We ran r2SCAN on Ni_Ga in cubic gallium(III) arsenide (lowest-energy configuration for each charge state) and found that its ΔV_rel (q = -1, E_F = E_V) is -6.2 Å3, its charge-state -1 relaxation volume, Fermi level pinned to the conduction band edge is -23.9 Å3, its ∂E^f/∂ε_biax, (001) plane, tensile ε > 0, q = -1, E_F = VBM is 32 meV/%, its strain sensitivity of the defect formation energy under [110] uniaxial tensile stress, signed minimum over orientations (q = -1, Fermi level at VBM) is -1 meV/% and its max ∂E_form/∂ε for [110] uniaxial stress, tension positive, maximum taken over orientations, charge state q = -1, ε_F = VBM is 32 meV/%. When an In_Ga-Ga_i pair in β-gallium(III) oxide (C2/m, no. 12) (lowest-energy configuration for each charge state) is calculated with DD-r2SCAN (remark: not checked against measurements), the ΔV_rel (q = +1, E_F = E_V) is 28.3 Å3, the charge-state +1 relaxation volume, Fermi level pinned to the conduction band edge is 35.4 Å3, the ∂E^f/∂ε_biax, (001) plane, tensile ε > 0, q = +1, E_F = VBM is -393 meV/% and the first derivative of the defect formation energy with respect to tensile strain, [100] uniaxial stress, q = +1, Fermi level pinned at the top of the valence band is -130 meV/%. We ran r2SCAN on a N_P-P_In pair in ZB indium(III) phosphide (lowest-energy configuration for each charge state) (remark: the pair may not be bound) and found that its ΔV_rel (q = +2, E_F = E_V) is -28.0 Å3, its charge-state +2 relaxation volume, Fermi level pinned to the conduction band edge is -0.6 Å3, its minimum dE_f/dε over defect orientations for biaxial tensile strain in the (001) plane, q = +2, E_F at the VBM is 68 meV/%, its (dE_f/dε_∥)_max over orientations, (001) biaxial strain, tension positive, q = +2, E_F = E_VBM is 129 meV/%, its strain sensitivity of the defect formation energy under [110] uniaxial tensile stress, signed minimum over orientations (q = +2, Fermi level at VBM) is 6 meV/% and its max ∂E_form/∂ε for [110] uniaxial stress, tension positive, maximum taken over orientations, charge state q = +2, ε_F = VBM is 83 meV/%. When a Ba_Hf-Ti_Hf pair in m-hafnia (lowest-energy configuration for each charge state) is calculated with DD-r2SCAN (remark: not checked against measurements), the ΔV_rel (q = -2, E_F = E_V) is 19.3 Å3, the charge-state -2 relaxation volume, Fermi level pinned to the conduction band edge is 16.8 Å3, the ∂E^f/∂ε_biax, (001) plane, tensile ε > 0, q = -2, E_F = VBM is -278 meV/% and the first derivative of the defect formation energy with respect to tensile strain, [100] uniaxial stress, q = -2, Fermi level pinned at the top of the valence band is -190 meV/%. When Ge on Al's site next to Li on Al's site in wurtzite AlN (P63mc) (in its lowest form at each charge) is calculated with r2SCAN (remark: the spin is unsure; not checked against measurements), the ΔV_rel (q = +1, E_F = E_V) is 4.4 Å3, the charge-state +1 relaxation volume, Fermi level pinned to the conduction band edge is 11.2 Å3, the ∂E^f/∂ε_biax, (001) plane, tensile ε > 0, q = +1, E_F = VBM is -11 meV/%, the strain sensitivity of the defect formation energy under [100] uniaxial tensile stress, signed minimum over orientations (q = +1, Fermi level at VBM) is -23 meV/% and the max ∂E_form/∂ε for [100] uniaxial stress, tension positive, maximum taken over orientations, charge state q = +1, ε_F = VBM is 24 meV/%. When a F_O-Ti_Mg pair in MgO (magnesia) (Fm-3m, no. 225) (lowest-energy configuration for each charge state) is calculated with DD-r2SCAN (remark: a doubtful electronic state; not checked against measurements), the relaxation volume in charge state 0 is 7.1 Å3. We ran DD-r2SCAN on Ti_Al in rhombohedral perovskite LAO (lowest-energy configuration for each charge state) (remark: rough, as the host's stress is far from linear; not checked against measurements) and found that its ΔV_rel (q = +1, E_F = E_V) is 5.5 Å3, its charge-state +1 relaxation volume, Fermi level pinned to the conduction band edge is 4.2 Å3, its ∂E^f/∂ε_biax, (001) plane, tensile ε > 0, q = +1, E_F = VBM is -120 meV/% and its first derivative of the defect formation energy with respect to tensile strain, [100] uniaxial stress, q = +1, Fermi level pinned at the top of the valence band is -28 meV/%. When Cr_Al in zincblende aluminum arsenide (F-43m, no. 216) (lowest-energy configuration for each charge state) is calculated with r2SCAN (remark: not checked against measurements), the ΔV_rel (q = -1, E_F = E_V) is 3.6 Å3, the charge-state -1 relaxation volume, Fermi level pinned to the conduction band edge is 6.8 Å3, the minimum dE_f/dε over defect orientations for biaxial tensile strain in the (001) plane, q = -1, E_F at the VBM is -76 meV/%, the (dE_f/dε_∥)_max over orientations, (001) biaxial strain, tension positive, q = -1, E_F = E_VBM is 11 meV/%, the strain sensitivity of the defect formation energy under [110] uniaxial tensile stress, signed minimum over orientations (q = -1, Fermi level at VBM) is -37 meV/% and the max ∂E_form/∂ε for [110] uniaxial stress, tension positive, maximum taken over orientations, charge state q = -1, ε_F = VBM is 5 meV/%. We ran r2SCAN on the V_W–O complex in WN (tungsten mononitride) (Pm-3m, no. 221) (3-fold W-coordinated O, matrix N moved away from the lattice positions) (remark: rough, from a coarse k-mesh) and found that its V_rel is 0.4 Å3. We ran r2SCAN on a Mg_Ga-N_P pair in zincblende gallium(III) phosphide (F-43m, no. 216) (lowest-energy configuration for each charge state) (remark: not checked against measurements) and found that its ΔV_rel (q = -1, E_F = E_V) is -15.9 Å3, its charge-state -1 relaxation volume, Fermi level pinned to the conduction band edge is -12.9 Å3, its ∂E^f/∂ε_biax, (001) plane, tensile ε > 0, q = -1, E_F = VBM is 100 meV/%, its strain sensitivity of the defect formation energy under [110] uniaxial tensile stress, signed minimum over orientations (q = -1, Fermi level at VBM) is 40 meV/% and its max ∂E_form/∂ε for [110] uniaxial stress, tension positive, maximum taken over orientations, charge state q = -1, ε_F = VBM is 58 meV/%. When an As_Ge-Ga_Ge pair in diamond-cubic germanium (Fd-3m, no. 227) (lowest-energy configuration for each charge state) is calculated with DD-r2SCAN, the relaxation volume in charge state 0 is 1.4 Å3, the biaxial strain coefficient of the formation energy, (001) plane, tensile strain positive, charge state q = 0 is -8 meV/%, the lowest slope of formation energy vs. tensile strain among defect orientations, uniaxial stress along [110], charge 0 is -5 meV/% and the strain derivative of the defect formation energy for uniaxial stress along [110] (tensile strain positive), charge state 0, maximum over defect orientations is -3 meV/%. We ran HSE06 on a C_B-Mg_B pair in BN (boron nitride) (F-43m, no. 216) (lowest-energy configuration for each charge state) (remark: not checked against measurements) and found that its ΔV_rel (q = +1, E_F = E_V) is 8.5 Å3, its charge-state +1 relaxation volume, Fermi level pinned to the conduction band edge is 9.0 Å3, its minimum dE_f/dε over defect orientations for biaxial tensile strain in the (001) plane, q = +1, E_F at the VBM is -374 meV/%, its (dE_f/dε_∥)_max over orientations, (001) biaxial strain, tension positive, q = +1, E_F = E_VBM is -312 meV/%, its strain sensitivity of the defect formation energy under [110] uniaxial tensile stress, signed minimum over orientations (q = +1, Fermi level at VBM) is -197 meV/% and its max ∂E_form/∂ε for [110] uniaxial stress, tension positive, maximum taken over orientations, charge state q = +1, ε_F = VBM is -146 meV/%. When a Cl_O-Mg_Zr pair in monoclinic zirconium dioxide (lowest-energy configuration for each charge state) is calculated with DD-r2SCAN (remark: not checked against measurements), the ΔV_rel (q = -2, E_F = E_V) is 10.9 Å3 and the charge-state -2 relaxation volume, Fermi level pinned to the conduction band edge is 10.3 Å3. When a S_C-v_C pair in 4H-silicon carbide (lowest-energy configuration for each charge state) is calculated with HSE06 (remark: not checked against measurements), the ΔV_rel (q = +2, E_F = E_V) is 7.6 Å3, the charge-state +2 relaxation volume, Fermi level pinned to the conduction band edge is 8.4 Å3, the ∂E^f/∂ε_biax, (001) plane, tensile ε > 0, q = +2, E_F = VBM is -163 meV/%, the strain sensitivity of the defect formation energy under [100] uniaxial tensile stress, signed minimum over orientations (q = +2, Fermi level at VBM) is -89 meV/% and the max ∂E_form/∂ε for [100] uniaxial stress, tension positive, maximum taken over orientations, charge state q = +2, ε_F = VBM is -16 meV/%. When Cr on Nb's site next to a vacancy of Nb in Nb (Im-3m) (in the lowest form on its migration path) is calculated with RPBE (remark: the same calculation in PBEsol missed its lab check), the V_rel is -14.5 Å3. When an Al_Si-N_O pair in low quartz (silicon dioxide) (lowest-energy configuration for each charge state) is calculated with HSE06 (remark: the pair may not be bound; not checked against measurements), the ΔV_rel (q = -1, E_F = E_V) is 12.9 Å3 and the charge-state -1 relaxation volume, Fermi level pinned to the conduction band edge is -3.9 Å3. We ran r2SCAN on As on N's site next to Be on Ga's site in wurtzite GaN (P63mc) (in its lowest form at each charge) (remark: not checked against measurements) and found that its ΔV_rel (q = +1, E_F = E_V) is 8.5 Å3, its charge-state +1 relaxation volume, Fermi level pinned to the conduction band edge is 14.2 Å3, its ∂E^f/∂ε_biax, (001) plane, tensile ε > 0, q = +1, E_F = VBM is -106 meV/%, its strain sensitivity of the defect formation energy under [100] uniaxial tensile stress, signed minimum over orientations (q = +1, Fermi level at VBM) is -118 meV/% and its max ∂E_form/∂ε for [100] uniaxial stress, tension positive, maximum taken over orientations, charge state q = +1, ε_F = VBM is 80 meV/%. When Al on Sn's site next to Al on Sn's site in rutile SnO2 (P42/mnm) (in its lowest form at each charge) is calculated with DD-r2SCAN (remark: not checked against measurements), the relaxation volume in charge state 0 is -12.4 Å3. When a S_As-H_i pair in CuAu-I ordered As2GaIn (P-4m2, no. 115) (ordered alloy, lowest-energy configuration for each charge state) is calculated with DD-r2SCAN (remark: not checked against measurements), the relaxation volume in charge state 0 is 4.7 Å3, the biaxial strain coefficient of the formation energy, (001) plane, tensile strain positive, charge state q = 0 is -37 meV/%, the minimum strain derivative of the defect formation energy over orientations, uniaxial tension along [100] of the tetragonal cell, charge state 0 is -41 meV/% and the formation energy change per unit tensile strain under uniaxial stress along [100] (tetragonal axes), highest value over orientations, q = 0 is 4 meV/%. We ran HSEsol on B on Be's site next to Li on Be's site in wurtzite BeO (P63mc) (in its lowest form at each charge) (remark: the pair may not be bound; not checked against measurements) and found that its ΔV_rel (q = -2, E_F = E_V) is 10.7 Å3, its charge-state -2 relaxation volume, Fermi level pinned to the conduction band edge is -5.1 Å3, its ∂E^f/∂ε_biax, (001) plane, tensile ε > 0, q = -2, E_F = VBM is -405 meV/%, its strain sensitivity of the defect formation energy under [100] uniaxial tensile stress, signed minimum over orientations (q = -2, Fermi level at VBM) is -186 meV/% and its max ∂E_form/∂ε for [100] uniaxial stress, tension positive, maximum taken over orientations, charge state q = -2, ε_F = VBM is -89 meV/%. When a Ga_Hf-Y_Zr pair in HfZrO4 (HZO) (Pc, no. 7) (ordered alloy, lowest-energy configuration for each charge state) is calculated with DD-r2SCAN (remark: the pair may not be bound; not checked against measurements), the ΔV_rel (q = -2, E_F = E_V) is 6.5 Å3, the charge-state -2 relaxation volume, Fermi level pinned to the conduction band edge is 2.2 Å3, the ∂E^f/∂ε_biax, (001) plane, tensile ε > 0, q = -2, E_F = VBM is -98 meV/% and the first derivative of the defect formation energy with respect to tensile strain, [100] uniaxial stress, q = -2, Fermi level pinned at the top of the valence band is -1 meV/%. When Co_i in sphalerite (zinc sulphide) (at the lowest point of the migration energy curve) is calculated with r2SCAN (remark: not checked against measurements), the ΔV_rel (q = +1, E_F = E_V) is 8.6 Å3 and the charge-state +1 relaxation volume, Fermi level pinned to the conduction band edge is 17.9 Å3. When an As_B-As_B pair in cubic boron arsenide (F-43m, no. 216) (lowest-energy configuration for each charge state) is calculated with DD-r2SCAN (remark: the spin is unsure; the pair may not be bound; not checked against measurements), the ΔV_rel (q = +2, E_F = E_V) is 35.2 Å3, the charge-state +2 relaxation volume, Fermi level pinned to the conduction band edge is 33.2 Å3, the minimum dE_f/dε over defect orientations for biaxial tensile strain in the (001) plane, q = +2, E_F at the VBM is -524 meV/%, the (dE_f/dε_∥)_max over orientations, (001) biaxial strain, tension positive, q = +2, E_F = E_VBM is -423 meV/%, the strain sensitivity of the defect formation energy under [110] uniaxial tensile stress, signed minimum over orientations (q = +2, Fermi level at VBM) is -279 meV/% and the max ∂E_form/∂ε for [110] uniaxial stress, tension positive, maximum taken over orientations, charge state q = +2, ε_F = VBM is -198 meV/%. We ran HSE06 on Ag on Zn's site next to Al on Zn's site in wurtzite ZnO (P63mc) (in its lowest form at each charge) (remark: not checked against measurements) and found that its ΔV_rel (q = +1, E_F = E_V) is 4.0 Å3, its charge-state +1 relaxation volume, Fermi level pinned to the conduction band edge is 6.6 Å3, its ∂E^f/∂ε_biax, (001) plane, tensile ε > 0, q = +1, E_F = VBM is -110 meV/%, its strain sensitivity of the defect formation energy under [100] uniaxial tensile stress, signed minimum over orientations (q = +1, Fermi level at VBM) is -53 meV/% and its max ∂E_form/∂ε for [100] uniaxial stress, tension positive, maximum taken over orientations, charge state q = +1, ε_F = VBM is -13 meV/%. When a Mg_In-Mg_In pair in bixbyite indium(III) oxide (Ia-3, no. 206) (lowest-energy configuration for each charge state) is calculated with DD-r2SCAN (remark: the pair may not be bound; not checked against measurements), the ΔV_rel (q = -2, E_F = E_V) is -6.2 Å3, the charge-state -2 relaxation volume, Fermi level pinned to the conduction band edge is -17.6 Å3, the minimum dE_f/dε over defect orientations for biaxial tensile strain in the (001) plane, q = -2, E_F at the VBM is 69 meV/%, the (dE_f/dε_∥)_max over orientations, (001) biaxial strain, tension positive, q = -2, E_F = E_VBM is 74 meV/%, the strain sensitivity of the defect formation energy under [110] uniaxial tensile stress, signed minimum over orientations (q = -2, Fermi level at VBM) is 17 meV/% and the max ∂E_form/∂ε for [110] uniaxial stress, tension positive, maximum taken over orientations, charge state q = -2, ε_F = VBM is 32 meV/%. We ran r2SCAN on interstitial boron (B_i) diffusion in RuO2 (ruthenium(IV) oxide) (P4_2/mnm, no. 136) (at the highest saddle for 3D diffusion, B coordinated by 4 O, host Ru displaced off lattice sites) (remark: run without spin, though r2SCAN would give the crystal moments; rough, from a coarse k-mesh) and found that its V_rel is 6.4 Å3. We ran DD-r2SCAN on an Y_Al-Y_Al pair in α-aluminum oxide (R-3c, no. 167) (lowest-energy configuration for each charge state) (remark: not checked against measurements) and found that its ΔV_rel (q = +1, E_F = E_V) is 25.4 Å3 and its charge-state +1 relaxation volume, Fermi level pinned to the conduction band edge is 33.4 Å3. When a N_O-P_Si pair in HfSiO4 (hafnium orthosilicate) (I4_1/amd, no. 141) (lowest-energy configuration for each charge state) is calculated with HSE06 (remark: not checked against measurements), the ΔV_rel (q = +1, E_F = E_V) is 0.4 Å3 and the charge-state +1 relaxation volume, Fermi level pinned to the conduction band edge is 4.4 Å3. When C on Si's site next to S on Si's site in diamond cubic Si (Fd-3m) (in its lowest form at each charge) is calculated with HSE06, the ΔV_rel (q = +1, E_F = E_V) is -16.6 Å3, the charge-state +1 relaxation volume, Fermi level pinned to the conduction band edge is -19.4 Å3, the ∂E^f/∂ε_biax, (001) plane, tensile ε > 0, q = +1, E_F = VBM is 128 meV/%, the strain sensitivity of the defect formation energy under [110] uniaxial tensile stress, signed minimum over orientations (q = +1, Fermi level at VBM) is -12 meV/% and the max ∂E_form/∂ε for [110] uniaxial stress, tension positive, maximum taken over orientations, charge state q = +1, ε_F = VBM is 131 meV/%. We ran r2SCAN on C_i in MoP (molybdenum phosphide) (P-6m2, no. 187) (other low-energy C position, neighbors P ×1 and Mo ×3, 0.95 Å to the nearest regular P lattice site, off-site host P) (remark: rough, from a coarse k-mesh) and found that its V_rel is 13.3 Å3. When a B_i-v_Sc pair in Al3Sc (scandium trialuminide) (Pm-3m, no. 221) is calculated with r2SCAN, the point-defect relaxation volume from a 216-site supercell calculation is -0.2 Å3, the shortest defect–Al distance is 2.09 angstrom, the B defect to vacant-site-center distance is 1.66 angstrom and the Bader charge on the B point-defect atom is -3.17 e. When the V_C–Cl complex in V2AlC (vanadium aluminum carbide) (P6_3/mmc, no. 194) (chlorine with 6 V in its first coordination shell) is calculated with r2SCAN (remark: rough, from a coarse k-mesh), the V_rel is 8.7 Å3.